Computed values

Within PBE+U, CsF7K2Ni2 (I4/mmm) is found to have an energy of formation of -2.7 eV/atom.
Within r²SCAN, ordered Pd2Ge0.5Si0.5 (P-6) is found to have an energy of formation of -0.6 eV/atom.
Gd3Fe2Pt5Sb4 (C2/m) was studied in PBE+U, where its energy of formation equals -0.7 eV/atom.
Within PET-OMat-S (machine-learned potential), Hg4SSeTe2 (Cm) is found to have an energy of formation of -0.1 eV/atom.
Be3BiSb (Pmm2) was studied in LAK (remark: doubtful: it includes the strain energy of another functional's geometry), where its energy of formation equals 0.5 eV/atom.
Within revTPSS, rock-salt NSc (Fm-3m) is found to have an energy of formation of -2.0 eV/atom. Measurements on NSc (Fm-3m) find a formation enthalpy of -68 kcal/mol (298 K).
Within MS2, SnSiO4 (P63mc) (remark: doubtful: it includes the strain energy of another functional's geometry) is found to have an energy of formation of -2.1 eV/atom.
Ge2N4Sn (R3m) was studied in GGA-PBE (remark: doubtful: it includes the strain energy of another functional's geometry), where its energy of formation equals 0.2 eV/atom.
skutterudite NiSb3 was studied in GGA-PBEsol, where its energy of formation equals -0.2 eV/atom.
Within PBE+U, LiEuGa (P63mc) is found to have an energy of formation of -0.2 eV/atom.
Within optB88-vdW, Bi2O6RuV (P4/mmm) (remark: doubtful: it includes the strain energy of another functional's geometry) is found to have an energy of formation of -1.6 eV/atom.
Within GGA-PBEsol, O8SiTiZr2 (I-4m2) is found to have an energy of formation of -3.2 eV/atom.
KYF2I2 (R3m) was studied in PBE+D3(BJ), where its energy of formation equals -2.5 eV/atom.
Within TPSS, ordered InP0.375As0.25Sb0.375 (Pm) (remark: doubtful: it includes the strain energy of another functional's geometry) is found to have an energy of formation of -0.1 eV/atom.
Within GGA-PBE, ordered AlP0.25As0.75 (P3m1) is found to have an energy of formation of -0.5 eV/atom.
Ga3P2As (Cm) (Cm order) was studied in GGA-PBEsol, where its energy of formation equals -0.4 eV/atom.
Within SevenNet-l3i5 (machine-learned potential), Fe2MnPd5Pt4 (Pmmm) is found to have an energy of formation of -0.2 eV/atom.
Within SCAN, Ag4GaMn2Sn (R-3m) (remark: doubtful: it includes the strain energy of another functional's geometry) is found to have an energy of formation of 0.1 eV/atom.
Bi2In3P (P3m1) was studied in r2SCAN+SOC (remark: doubtful: it includes the strain energy of another functional's geometry), where its energy of formation equals -0.1 eV/atom.
Within r²SCAN, MgZnSi2O6 (Cm) is found to have an energy of formation of -2.5 eV/atom.
AuBNi (Pmn21) was studied in WC, where its energy of formation equals 0.1 eV/atom.
ordered Sn0.5Ge2Si0.5N4 (C2/m) was studied in PET-OMAD-S (machine-learned potential), where its energy of formation equals -0.2 eV/atom.
Within GGA-PBE, RuPtNi4Si6 (I-42m) (remark: doubtful: it includes the strain energy of another functional's geometry) is found to have an energy of formation of -0.2 eV/atom.
Within r²SCAN, ordered Zr0.5Ti0.5SiO4 (P321) (P321 ordering, 0% unlike pairs) is found to have an energy of formation of -3.1 eV/atom.